Simulation summary

compound; symmetry; case; method; remark; result
TiAl3-type VPt3; -; As atom occupying a Pt lattice site (As_{Pt}) (site 2 of 2), site fraction 1/24; PBEsol+DMFT; -; "largest lasting moment of a d shell in the paramagnet 0.788 μB; largest instantaneous moment of a d shell 2.029 μB"
VTaMo2O10; No. 99; Nb atom occupying a Mo lattice site (Nb_{Mo}), site fraction 1/4; PBEsol+DMFT; -; "largest lasting moment of a d shell in the paramagnet 0.885 μB; largest instantaneous moment of a d shell 1.623 μB"
TlMnAsI6; No. 149; neutral Mn self-interstitial (Mn_{i}), cell size N_atoms = 27; PBEsol+DMFT; -; "largest lasting moment of a d shell in the paramagnet 4.866 μB; largest instantaneous moment of a d shell 4.880 μB"
Mo3WSe6S2; No. 8; -; PBEsol+DMFT; -; "largest lasting moment of a d shell in the paramagnet 0.033 μB; largest instantaneous moment of a d shell 1.749 μB"
L21 MnFe2Ge; -; (110) slab, 6.0 Å thick; PBEsol+DMFT; -; "largest lasting moment of a d shell in the paramagnet 3.158 μB; largest instantaneous moment of a d shell 3.403 μB"
Nb4Mn5Al; P4/mmm; (110) surface, 4.3 Å film; PBEsol+DMFT; -; "largest lasting moment of a d shell in the paramagnet 1.870 μB; largest instantaneous moment of a d shell 2.654 μB; mass enhancement of the quasiparticles 2.596"
Ta8VN9; No. 160; dopants far apart; PBEsol+DMFT; -; "largest lasting moment of a d shell in the paramagnet 0.094 μB; largest instantaneous moment of a d shell 1.650 μB"
Fe2CoPtB2; Fmm2; (110) surface, 3.7 Å film; PBEsol+DMFT; -; "largest lasting moment of a d shell in the paramagnet 2.479 μB; largest instantaneous moment of a d shell 2.724 μB"
MnCuGa; No. 194; -; PBEsol+DMFT; -; "largest lasting moment of a d shell in the paramagnet 3.038 μB; largest instantaneous moment of a d shell 3.305 μB"
MnPdNi3; No. 8; -; PBEsol+DMFT; -; "largest lasting moment of a d shell in the paramagnet 2.910 μB; largest instantaneous moment of a d shell 3.250 μB"
Ir4Co; -; (0001) thin film, approximately 11 Å thick, {111} in cubic notation, with ruthenium replacing the outermost iridium; PBEsol+DMFT; -; "largest lasting moment of a d shell in the paramagnet 0.669 μB; largest instantaneous moment of a d shell 1.643 μB; mass enhancement of the quasiparticles 1.476"
MnTi3C2As2; No. 156; -; PBEsol+DMFT; -; "largest lasting moment of a d shell in the paramagnet 1.664 μB; largest instantaneous moment of a d shell 2.444 μB"
MgTi2Pt2; No. 127; -; PBEsol+DMFT; -; "largest lasting moment of a d shell in the paramagnet 0.128 μB; largest instantaneous moment of a d shell 1.623 μB; mass enhancement of the quasiparticles 1.144"
W2MoVO8; Cmmm; (010) surface, 10.2 Å film; PBEsol+DMFT; -; "largest lasting moment of a d shell in the paramagnet 2.759 μB; largest instantaneous moment of a d shell 2.917 μB"
Hf2Ti2Mn3Ir; No. 47; -; PBEsol+DMFT; -; "largest lasting moment of a d shell in the paramagnet 0.484 μB; largest instantaneous moment of a d shell 1.942 μB; mass enhancement of the quasiparticles 1.420"
Ta2MoGa2; No. 127; (100) slab, 6.7 Å thick; PBEsol+DMFT; -; "largest lasting moment of a d shell in the paramagnet 0.138 μB; largest instantaneous moment of a d shell 1.767 μB; mass enhancement of the quasiparticles 1.044"
La2MoO5; I4/m; -; PBEsol+DMFT; -; "largest lasting moment of a d shell in the paramagnet 0.434 μB; largest instantaneous moment of a d shell 1.656 μB"
IrCo7; No. 225; -; PBEsol+DMFT; -; "largest lasting moment of a d shell in the paramagnet 0.974 μB; largest instantaneous moment of a d shell 1.682 μB"
Zr2V3Ir; No. 194; (10-10) slab, 4.4 Å thick; PBEsol+DMFT; -; "largest lasting moment of a d shell in the paramagnet 0.527 μB; largest instantaneous moment of a d shell 1.977 μB; mass enhancement of the quasiparticles 1.283"
MnAu2Zn; No. 225; (110) slab, 8.9 Å thick; PBEsol+DMFT; -; "largest lasting moment of a d shell in the paramagnet 3.897 μB; largest instantaneous moment of a d shell 3.958 μB"
YMn2PN; No. 63; (100) slab, 5.4 Å thick; PBEsol+DMFT; -; "largest lasting moment of a d shell in the paramagnet 3.618 μB; largest instantaneous moment of a d shell 3.773 μB"
PrNiGe2; No. 63; -; PBEsol+DMFT; -; "largest lasting moment of a d shell in the paramagnet 0.046 μB; largest instantaneous moment of a d shell 0.984 μB; mass enhancement of the quasiparticles 1.097"
ScRu2P2; No. 139; -; PBEsol+DMFT; -; "largest lasting moment of a d shell in the paramagnet 0.046 μB; largest instantaneous moment of a d shell 1.427 μB"
Y2Co2Zn; No. 127; -; PBEsol+DMFT; -; "largest lasting moment of a d shell in the paramagnet 0.277 μB; largest instantaneous moment of a d shell 1.430 μB"
CaCo5; P6/mmm; Hf substituting for Ca, 1 in 6; PBEsol+DMFT; -; "largest lasting moment of a d shell in the paramagnet 1.027 μB; largest instantaneous moment of a d shell 1.641 μB"
scheelite-type calcium molybdate; -; H atom occupying an O lattice site (H_{O}), site fraction 1/16; PBEsol+DMFT; -; "largest lasting moment of a d shell in the paramagnet 0.886 μB; largest instantaneous moment of a d shell 1.696 μB"
SrMnGa2Ge; P2/m; Al substituting for Ga, 1 in 12; PBEsol+DMFT; doubtful: the result may owe much to the strain of another method's geometry; "largest lasting moment of a d shell in the paramagnet 1.289 μB; largest instantaneous moment of a d shell 2.266 μB"
Mn2AgSnSe4; No. 121; -; PBEsol+DMFT; -; "largest lasting moment of a d shell in the paramagnet 4.264 μB; largest instantaneous moment of a d shell 4.328 μB"
Ti6PdBi; No. 200; -; PBEsol+DMFT; -; "largest lasting moment of a d shell in the paramagnet 0.163 μB; largest instantaneous moment of a d shell 1.685 μB"
Hf3TiN4; No. 12; C atom occupying a N lattice site (C_{N}) (site 1 of 5), site fraction 1/24; PBEsol+DMFT; -; "largest lasting moment of a d shell in the paramagnet 0.174 μB; largest instantaneous moment of a d shell 1.468 μB"
TiMn2O6; No. 162; -; PBEsol+DMFT; not the ground state; "largest lasting moment of a d shell in the paramagnet 2.891 μB; largest instantaneous moment of a d shell 3.103 μB"
FePd5Cu6; No. 71; (001) slab, 11.5 Å thick; PBEsol+DMFT; -; "largest lasting moment of a d shell in the paramagnet 2.772 μB; largest instantaneous moment of a d shell 2.881 μB"